DFT results

r²SCAN and r²SCAN+rVV10 run on Ca2Sr2SbAsO in #107 finished: refractive index for light polarized perpendicular to the c axis = 2.697, index of refraction for c-polarized light = 2.590